{"formula": "(110)-oriented WMoN surface", "sg": "I4_1md, No. 109", "case": "7.5 Å thick film", "xc": "PBEsol", "density of states within about 0.2 eV of the Fermi level [states/eV per atom]": 0.581}
{"formula": "HfZrC2", "sg": "P4/mmm, No. 123", "xc": "PW91", "density of states within about 0.2 eV of the Fermi level [states/eV per atom]": 0.140}
{"formula": "MoReS2Se2", "sg": "Cm", "case": "sheet, 1 layer", "xc": "LDA+SOC", "density of states within about 0.2 eV of the Fermi level [states/eV per atom]": 0.476}
{"formula": "MnSi2", "sg": "I4/mcm", "case": "(101) surface, 5.4 Å film", "xc": "PW91", "remark": "doubtful", "density of states within about 0.2 eV of the Fermi level [states/eV per atom]": 0.905}
{"formula": "NaCr2S4", "sg": "P2/m", "case": "(110) surface, 11.9 Å film", "xc": "PBE", "density of states within about 0.2 eV of the Fermi level [states/eV per atom]": 0.380, "spin polarisation near the Fermi level [%]": 99.98, "largest spin moment on one atom [μB]": 2.543}
{"formula": "(10-10)-oriented Co2AlSi2 surface", "sg": "P-3m1, No. 164", "case": "10.2 Å thick film", "xc": "PBEsol", "density of states within about 0.2 eV of the Fermi level [states/eV per atom]": 0.510}
{"formula": "MnFeNi", "sg": "I4mm, No. 107", "xc": "r2SCAN+rVV10", "remark": "not the ground state", "density of states within about 0.2 eV of the Fermi level [states/eV per atom]": 0.559, "mean Fermi velocity [10⁵ m/s]": 4.471, "spin polarisation near the Fermi level [%]": -31.71, "largest spin moment on one atom [μB]": 3.242}
{"formula": "(100)-oriented RhCo surface", "sg": "Pmmn, No. 59", "case": "6.5 Å thick film", "xc": "LDA", "density of states within about 0.2 eV of the Fermi level [states/eV per atom]": 1.742, "spin polarisation near the Fermi level [%]": -17.15, "largest spin moment on one atom [μB]": 1.662}
{"formula": "niobium(IV) selenide (NbSe2)", "sg": "P6_3/mmc, No. 194", "xc": "PBE", "density of states within about 0.2 eV of the Fermi level [states/eV per atom]": 0.856}
{"formula": "(010)-oriented IrNiSi2 surface", "sg": "Pmc2_1, No. 26", "case": "17.9 Å thick film", "xc": "PW91", "remark": "doubtful: the k-mesh, or the interpolation on it, may be too coarse", "density of states within about 0.2 eV of the Fermi level [states/eV per atom]": 0.326}
{"formula": "Ca3Au", "sg": "Pnma", "case": "(010) surface, 9.7 Å film", "xc": "r²SCAN", "density of states within about 0.2 eV of the Fermi level [states/eV per atom]": 0.816}
{"formula": "AgCu2Sn", "sg": "Cmcm", "case": "(001) surface, 4.4 Å film", "xc": "PBEsol", "density of states within about 0.2 eV of the Fermi level [states/eV per atom]": 0.514}
{"formula": "TiCoCuAl", "sg": "P4mm, No. 99", "xc": "PBE", "density of states within about 0.2 eV of the Fermi level [states/eV per atom]": 0.704, "mean Fermi velocity [10⁵ m/s]": 2.994}
{"formula": "(100)-oriented ZrTi2N3 surface", "sg": "C2/m, No. 12", "case": "6.5 Å thick film", "xc": "PBEsol", "density of states within about 0.2 eV of the Fermi level [states/eV per atom]": 0.412}
{"formula": "PtGe2", "case": "(010) film, about 12 Å thick", "xc": "PBEsol", "density of states within about 0.2 eV of the Fermi level [states/eV per atom]": 0.438}
{"formula": "TaWGe2Si2", "sg": "Amm2", "case": "(010) surface, 4.6 Å film", "xc": "PBE", "density of states within about 0.2 eV of the Fermi level [states/eV per atom]": 0.773}
{"formula": "(001)-oriented rock-salt holmium monobismuthide surface", "case": "6.3 Å thick film", "xc": "PBEsol", "remark": "doubtful", "density of states within about 0.2 eV of the Fermi level [states/eV per atom]": 2.962, "spin polarisation near the Fermi level [%]": -84.99}
{"formula": "WAs2", "sg": "C2/m", "case": "(100) surface, 15.8 Å film", "xc": "PBEsol", "density of states within about 0.2 eV of the Fermi level [states/eV per atom]": 0.562}
{"formula": "RuRh", "sg": "C2", "case": "(100) surface, 12.6 Å film", "xc": "PBEsol", "density of states within about 0.2 eV of the Fermi level [states/eV per atom]": 1.143}
{"formula": "RuCoSi4", "sg": "C2/m", "case": "(110) surface, 7.1 Å film", "xc": "r²SCAN", "density of states within about 0.2 eV of the Fermi level [states/eV per atom]": 0.424}
{"formula": "(10-10)-oriented MoNbAs2 surface", "sg": "P-3m1, No. 164", "case": "11.5 Å thick film", "xc": "PBEsol", "density of states within about 0.2 eV of the Fermi level [states/eV per atom]": 0.561}
{"formula": "B2 IrAl", "sg": "Pm-3m", "case": "(110) surface, 12.7 Å film", "xc": "PBE", "density of states within about 0.2 eV of the Fermi level [states/eV per atom]": 0.279}
{"formula": "dhcp Al", "sg": "P63/mmc", "case": "(0001) surface, 16.5 Å film", "xc": "LDA", "density of states within about 0.2 eV of the Fermi level [states/eV per atom]": 0.410}
{"formula": "LiNiOS", "sg": "P3m1", "case": "(11-20) surface, 4.5 Å film", "xc": "r2SCAN+rVV10", "density of states within about 0.2 eV of the Fermi level [states/eV per atom]": 0.521}
{"formula": "DyNiSb", "sg": "F-43m", "case": "(110) surface, 4.4 Å film", "xc": "PBEsol", "density of states within about 0.2 eV of the Fermi level [states/eV per atom]": 2.522, "spin polarisation near the Fermi level [%]": -82.55, "largest spin moment on one atom [μB]": 4.568}
{"formula": "body-centered cubic gold", "xc": "PBE", "density of states within about 0.2 eV of the Fermi level [states/eV per atom]": 0.292, "mean Fermi velocity [10⁵ m/s]": 13.73}
{"formula": "(001)-oriented NiAl2 surface", "sg": "Immm, No. 71", "case": "12.0 Å thick film", "xc": "PBEsol", "density of states within about 0.2 eV of the Fermi level [states/eV per atom]": 0.495}
{"formula": "barium monosilicide (BaSi)", "sg": "Cmcm, No. 63", "case": "(001) surface, 8.3 Å thick film", "xc": "PBE", "density of states within about 0.2 eV of the Fermi level [states/eV per atom]": 0.939}
{"formula": "(110)-oriented Pt2Mo-type MoNi2 surface", "sg": "Immm, No. 71", "case": "10.5 Å thick film", "xc": "PBE", "density of states within about 0.2 eV of the Fermi level [states/eV per atom]": 0.855}
{"formula": "(100)-oriented Ba2Sb surface", "sg": "I4/mmm, No. 139", "case": "5.3 Å thick film", "xc": "PBE", "density of states within about 0.2 eV of the Fermi level [states/eV per atom]": 1.148}
{"formula": "ZrC", "case": "(001) film, about 9 Å thick", "xc": "PBE", "density of states within about 0.2 eV of the Fermi level [states/eV per atom]": 0.173}
{"formula": "lautite (CuAsS)", "case": "(001) surface, 8.1 Å thick film", "xc": "PBEsol", "density of states within about 0.2 eV of the Fermi level [states/eV per atom]": 0.527}